{"compound": "C-type O3Y2", "system": "silicon–germanium complex (Si_Y–Ge_Y), charge +2, on the Y site with 6 O at 2.25 to 2.33 Å, atom: Ge with 4 O at 1.78 to 1.82 Å, part of the defect", "method": "PBEsol ΔSCF on r²SCAN geometries", "remark": "such values missed their lab check", "core-level Ge 2p binding-energy shift (relative to Ge on Y's site at charge +1) [eV]": 0.08}
{"compound": "clean Cu(100) single-crystal surface", "system": "ordered monolayer of the phosphonic acid C6H6F9O3P (R-PO(OH)2 → RPO3H* + ½ H2, R = 1H,1H,2H,2H-perfluorohexyl)", "method": "r²SCAN+rVV10 on rev-vdW-DF2 geometries", "remark": "this kind of calculation missed its lab check", "packing density with the lowest energy per molecule (out of 2.25, 2.63 and 3.16) [molecules/nm²]": 2.63}
{"compound": "gas-phase ion-pair formation e⁻ + SbCl2(OiPr) → SbCl(OiPr)⁺ + Cl⁻ + e⁻", "method": "CCSD(T)//ωB97X-D3(BJ)", "remark": "not checked against measurements", "thermochemical threshold energy at 0 K [eV]": 7.44}
{"compound": "thermal ALD of Ru on Ru(10-11) from Ru(EtCp)(dmpd), then HCOOH", "system": "doses: 10 Pa for 2 s then 100 Pa for 10 s, with 5 s purges, dmpd: 2,4-dimethylpentadienyl", "method": "a mean-field microkinetic model on r²SCAN+rVV10//rev-vdW-DF2 (worse than guessing on published processes)", "remark": "this model missed its lab check; the model has no sink for the precursor's carbon, so any that stays limits growth; no sign that the precursor is stable", "highest temperature of the ALD window (scanned from 50 to 400 °C) [°C]": 400}
{"compound": "a single Mo adatom at a B step (with a triangular microfacet) of Pd(111)", "method": "transition-state theory on PBEsol", "remark": "the same calculation in r2SCAN+rVV10 missed its lab check on barriers; the adatom is metastable, as it's lower once it enters or rearranges the surface; the program warned about an electronic state; functionals disagree on its spin; the prefactor is assumed, and may be tenfold off", "rate per path of hopping along the step's foot (25 °C) [s⁻¹]": 1.3e+06, "rate per path of hopping along the step's foot (100 °C) [s⁻¹]": 2.7e+07, "rate per path of hopping along the step's foot (250 °C) [s⁻¹]": 8.4e+08, "rate per path of hopping along the step's foot (400 °C) [s⁻¹]": 5.7e+09}
{"compound": "polar orthorhombic (Pca21) Hf0.5Zr0.5O2 with Y on 6.25% of the cation sites and Ta on 6.25% of the cation sites", "system": "(001) thin film, in-plane biaxial strain -2%, one Hf14Zr14Y2Ta2O64 quasirandom supercell, homogeneous ferroelectric switching along the Pbcm path in which O²⁻ penetrates the cation planes", "method": "HSE06 on r²SCAN+rVV10 geometries", "remark": "not checked against measurements", "switching barrier [meV per formula unit]": 151.9}
{"compound": "ordered Hf0.5Zr0.5O2", "space_group": "Pc", "system": "vacancy–tungsten complex (V_O–W_Hf), polar orthorhombic phase, Hf and Zr in alternate (001) planes, charge 0, spin 1, on the O site with 2 Hf and 2 Zr at a mean 2.19 Å, about C1 symmetry, nucleus: W with 6 O at 2.07 to 2.17 Å, part of the defect and with the most spin", "method": "DFT-HSE06", "net spin on the atom (in its Voronoi cell) [electrons]": 1.635, "net s spin on the atom (in its PAW sphere) [electrons]": 0.090, "net p spin on the atom (in its PAW sphere) [electrons]": 0.005, "net d spin on the atom (in its PAW sphere) [electrons]": 1.490, "net f spin on the atom (in its PAW sphere) [electrons]": 0.001}
{"compound": "hydroxylated m-HfO2(-111) surface (OH coverage: 2.3 nm⁻² terminal, 2.3 nm⁻² bridging)", "system": "band of the Si-O stretch of O bonded to three Hf and Si (one mode per cell) at the reacting site after the step O-H* + SiCl4 → O-SiCl3* + HCl, computational cell 1.3 nm² in area", "method": "r²SCAN+rVV10", "remark": "such values missed their lab check in r2SCAN+rVV10; the product may have lower forms", "harmonic wavenumber [cm-1]": 585, "harmonic wavenumber with D in place of H [cm-1]": 585}
{"compound": "rupture of the Si–O linkage of Si(OH)F2-OSi(OH)3 (a molecular model of SiO2) on attack by HF together with HCl in water", "system": "3 additional explicit water molecules, 1 M preassociated etchant, associative pathway", "method": "ωB97M-V/SMD//B3LYP-D4", "remark": "this method missed its lab check", "Gibbs energy of the reactant complex relative to the separated reactants (25 °C) [kJ/mol]": 17.9, "Gibbs energy of the first transition state relative to the separated reactants (Si-F forms, 25 °C) [kJ/mol]": 36.4, "Gibbs energy of the first intermediate relative to the separated reactants (adduct, 25 °C) [kJ/mol]": 15.2, "Gibbs energy of the second transition state relative to the separated reactants (H transfer, 25 °C) [kJ/mol]": 22.7, "Gibbs energy of the second intermediate relative to the separated reactants (adduct, 25 °C) [kJ/mol]": 22.7, "Gibbs energy of the third transition state relative to the separated reactants (Si-O breaks, 25 °C) [kJ/mol]": 27.7}
{"compound": "clean Ta-terminated θ-TaN(0001)", "system": "ordered monolayer of the amine C10H6F17N (R-NH2 → RNH2*, R = 1H,1H,2H,2H-perfluorodecyl), 1-molecule cell, 3.36 molecules/nm²", "method": "r²SCAN+rVV10 on rev-vdW-DF2 geometries", "remark": "this kind of calculation missed its lab check; such changes were mostly too negative", "change in work function on coating [eV]": -1.55}
{"compound": "non-crystalline Ga-Zn oxide of metal composition Ga:Zn = 5:1", "system": "Ga atom (bonded to 4 O; to 5 O without the defect; 2.08 Å from the defect) at an O vacancy (charge +2; the missing O was bonded to 2 Ga and 1 Zn; nearest metals Ga at 2.0 Å, Ga at 2.1 Å, Zn at 2.5 Å, Ga at 3.6 Å and Zn at 3.7 Å)", "method": "DFT-r2SCAN", "remark": "such values missed their lab check; a learned potential made the glass; the sign means little, as η is near 1", "quadrupole coupling C_Q of ⁷¹Ga [MHz]": -14.3, "field-gradient asymmetry η": 0.99}
{"compound": "alpha-Al2O3", "space_group": "R-3c", "system": "La on Al's site next to Y on Al's site, charge +2, spin 1, about C1 symmetry, nucleus: Y with 9 O at 2.03 to 2.83 Å, part of the defect, 6.12 Å from the atom with the most spin", "method": "PBEsol on HSE06 geometries", "remark": "the isotropic part lacks core polarization", "isotropic ⁸⁹Y hyperfine coupling a [MHz]": 0.66, "axial ⁸⁹Y hyperfine coupling b (A∥ = a + 2b) [MHz]": -0.30}
{"compound": "arsenic diffusion in the Rh lattice", "method": "RPBE", "remark": "the same calculation in r2SCAN missed its lab check", "activation energy including any defect formation [eV]": 2.55}
{"compound": "ZrCl4 on clean ZrN(100)", "system": "coverage 0.73 × 10¹⁴ cm⁻², molecular state", "method": "rev-vdW-DF2", "remark": "the same calculation in r2SCAN+rVV10 missed its lab check", "adsorption energy (negative if bound) [eV]": -4.72}
{"compound": "beta-Ga2O3", "space_group": "C2/m", "system": "Li on Ga's site next to Zr on Ga's site, in its lowest form at each charge", "method": "DD-r²SCAN", "remark": "the supercell may bias an open shell's anisotropy; not checked against measurements", "slope of the formation energy with tensile biaxial strain in the (001) plane (charge +1, Fermi level at the valence band top) [meV/%]": -200, "slope of the formation energy with tensile strain under uniaxial stress along [100] (charge +1, Fermi level at the valence band top) [meV/%]": -62}
{"compound": "single Si adatom on TiN(111) with 1 ML of F occupying the sites of the next N layer", "method": "rev-vdW-DF2", "remark": "not checked against measurements; a lower site was missed; the adatom is metastable, as it's lower once it enters or rearranges the surface; functionals disagree on its spin; an idealized termination", "adsorption energy from the free atom (negative if bound) [eV]": -0.422}
{"compound": "reaction Cu(P(CH3)3)(acac)* → Cu(P(CH3)3)* + acac* on Al-terminated θ-CuAl2(001) precovered with 8.2 O per nm²", "system": "1.83 nm² cell, acac: acetylacetonate", "method": "rev-vdW-DF2", "remark": "this method missed its lab check on clean surfaces' barriers; the surface itself rearranges; the layer rearranges into a lower form than its reference; it may split as it lands; the layer has a lower arrangement that the search missed; the saddle has no imaginary mode on a rigid slab; counts from the reactant's rearranged layer; the search may have missed a lower arrangement of the layer; the saddle is mainly another motion than the bond's breaking", "activation barrier from the adsorbed reactant [eV]": 0.09}
{"compound": "3C-SiC:V (F-43m, 1.56% of Si sites, [V] = 7.6×10²⁰ cm⁻³)", "system": "periodically repeated neutral impurity with -42m point symmetry, at the pure host's r2SCAN lattice constants, SOC not included", "method": "DFT-r2SCAN", "remark": "not checked against measurements; another form is close in energy, and other methods may prefer it; one dopant per cell can't show mixed charge states", "number of free carriers per dopant in the host's bands": 0.00}
{"compound": "amorphous 3:1:1 indium-gallium-zinc oxide", "system": "O atom (neighbours Ga at 2.09 Å (which has 5 O), In at 2.18 Å (5 O), In at 2.18 Å (6 O), Zn at 2.29 Å (4 O), In at 2.29 Å (6 O)), melt-quench model no. 7, without defects, 1 eV smearing, energy calibration from the experimental ZnO peak position", "method": "r²SCAN with half a core hole", "remark": "such values missed their lab check; a learned potential made the glass", "onset of the O K-edge absorption (where the cross-section reaches 0.25 Mb) [eV]": 531.91, "centroid of the O K-edge absorption (over 528 to 548 eV) [eV]": 538.72, "peak energy of the O K-edge absorption (1st of 4 peaks) [eV]": 534.8, "peak energy of the O K-edge absorption (2nd of 4 peaks) [eV]": 537.7, "peak energy of the O K-edge absorption (3rd of 4 peaks) [eV]": 540.2, "peak energy of the O K-edge absorption (4th of 4 peaks) [eV]": 544.2}
{"compound": "zinc- and tungsten-codoped wurtzite GaN, with 6.25% and 2.08% of cation sites occupied, respectively", "system": "stress-free, single Ga44Zn3WN48 special quasirandom structure, lowest-barrier path found without constraints for polarization reversal in 48 formula units", "method": "DFT-r2SCAN", "remark": "not checked against measurements", "switching barrier [meV per formula unit]": 103.9}
{"compound": "zinc-blende InP", "space_group": "F-43m", "system": "germanium at the phosphorus position, net spin moment: 1 μB for charge 0, 0 μB for charge -1", "method": "DFT-HSE06", "remark": "from an extrapolated curve; such values missed their lab check", "relaxation energy (charge 0, from the geometry of charge -1) [eV]": 0.14, "Huang Rhys factor (charge 0, from the geometry of charge -1)": 9.2}
{"compound": "clean Pt(111) single-crystal surface", "system": "ordered monolayer of the amine C4H11N (R-NH2 → RNH2*, R = butyl), 1-molecule cell, 5 molecules/nm²", "method": "r²SCAN+rVV10 on rev-vdW-DF2 geometries", "remark": "this kind of calculation missed its lab check; such changes were mostly too negative", "change in work function on coating [eV]": -3.71}
{"compound": "polar orthorhombic HfO2 (space group 29) with cation-site Y at 6.25% and compensating O vacancies on 1.56% of the O sublattice", "system": "epitaxially strained to the (001) plane of the polar phase at +1% biaxial strain, in its own lowest-energy orientation, single Hf30Y2O63 SQS", "method": "r²SCAN+rVV10", "volume per cation site [Å³]": 33.74, "mean in-plane stress (positive if tensile) [GPa]": 2.4}
{"compound": "MoC", "space_group": "P-6m2", "system": "Ag on C's site, rich limits set by the pure elements or spontaneous vacancies, ignoring other compounds", "method": "RPBE on r²SCAN geometries", "remark": "not checked against measurements", "solution energy (Mo-rich, Ag from bulk Ag) [eV]": 8.33, "solution energy (C-rich, Ag from bulk Ag) [eV]": 8.70}
{"compound": "clean Al(111) single-crystal surface", "system": "ordered monolayer of the amine C6H7N (R-NH2 → RNH2*, R = phenyl), 2-molecule cell, 4.15 molecules/nm²", "method": "rev-vdW-DF2", "remark": "not every molecule is bonded to the surface", "mean number of bonds to the surface [per molecule]": 0.5, "bond length from the molecule's N to the surface's Al [Å]": 2.16}
{"compound": "AbC AbC-stacked ZrSSe/PtSe2 heterobilayer with ZrSSe on top, ordered Se-Zr-S from the bottom", "system": "registry given bottom first, anions in caps, strained to a shared lattice constant a", "method": "DFT (LDA)", "remark": "not checked against measurements; rough, as the gap is nearly or fully closed", "interlayer spacing between the facing atomic planes [Å]": 2.664, "electrostatic potential step (vacuum above minus below) [mV]": 31.0, "interlayer shear mode of rigid layers [cm-1]": 25.9, "interlayer breathing mode of rigid layers [cm-1]": 36.8}
{"compound": "gaseous PO(OH)", "system": "name: hydroxooxophosphorus", "method": "binary-encounter-Bethe (BEB) theory on G0W0 levels//ωB97X-D3(BJ)", "remark": "not checked against measurements", "electron energy at the peak of the ionization cross section [eV]": 86}
{"compound": "SiCl-elimination step cyclo[CH(SiCl)CHCHCHCH]* → (Cp)* + SiCl* on a Sc/Si-terminated ScSi(010) slab (cell axes ordered c < a < b)", "method": "r²SCAN+rVV10//rev-vdW-DF2", "remark": "not checked against measurements; a bond is so stretched that an adsorbate may be little more than its pieces", "reaction energy (each species adsorbed separately) [eV]": -2.20}
{"compound": "h-BN", "system": "carbon–carbon complex (C_B–C_B), at the measured lattice, charge +1, spin 1/2, about C2v symmetry, nucleus: N with 1 C at 1.39 Å and 2 B at 1.47 to 1.48 Å, 1.39 Å from the atom with the most spin, mean of 2 alike", "method": "r²SCAN on HSE06 geometries", "remark": "in a test radical the isotropic part was over 25% off the all-electron value", "isotropic ¹⁴N hyperfine coupling a [MHz]": -2.12, "axial ¹⁴N hyperfine coupling b (A∥ = a + 2b) [MHz]": 1.63}
{"compound": "4H-CSi", "system": "hydrogen–vacancy complex (H_i–V_Si), at the k site of Si, total magnetic moment 1 μ_B for q = -2 and 0 μ_B for q = -3", "method": "DFT-HSE06", "remark": "such energies were too low in their lab check", "vertical emission energy if radiative (electron capture at charge -2) [eV]": 0.13, "vertical photoionization energy (electron release from charge -3) [eV]": 0.90, "vertical emission energy if radiative (hole capture at charge -3) [eV]": 2.24, "vertical photoionization energy (hole release from charge -2) [eV]": 3.01}
{"compound": "amorphous InGaZnO4", "system": "In atom (bonded to 4 O and 1 H; to 5 O without the defect; 1.85 Å from the defect) at an O vacancy holding one H (charge -1; as H on metal; the missing O was bonded to 2 In, 1 Ga and 1 Zn; nearest metals In at 1.8 Å, Zn at 1.9 Å, Ga at 2.3 Å, In at 2.6 Å and Zn at 3.0 Å)", "method": "HSE06 on r²SCAN geometries", "remark": "such values missed their lab check, which had only other elements; a learned potential made the glass; it may ionize in a larger cell; metals trap two of the electrons, and in HSE06 such forms are almost never as stable as charge +1; the sign means little, as η is near 1", "quadrupole coupling C_Q of ¹¹⁵In [MHz]": 210}
{"compound": "non-crystalline In-Ga oxide of metal composition In:Ga = 1:2", "system": "In atom (neighbours O at 2.03, 2.06, 2.16, 2.22 and 2.25 Å; nearest metal Ga at 3.04 Å; 7.1 Å from the defect) at an O vacancy holding one H (charge 0; as H on metal; the missing O was bonded to 2 In and 2 Ga; nearest metals Ga at 1.7 Å, Ga at 2.3 Å, In at 2.4 Å, In at 2.6 Å and Ga at 3.6 Å)", "method": "LAK on r²SCAN geometries", "remark": "not checked against measurements; a learned potential made the glass; it may ionize in a larger cell; the isotropic part lacks core polarization; this form is never the stable one in HSE06", "isotropic ¹¹⁵In hyperfine coupling [MHz]": 120, "principal ¹¹⁵In hyperfine value (smallest in size) [MHz]": 113, "principal ¹¹⁵In hyperfine value (middle in size) [MHz]": 114, "principal ¹¹⁵In hyperfine value (largest in size) [MHz]": 131}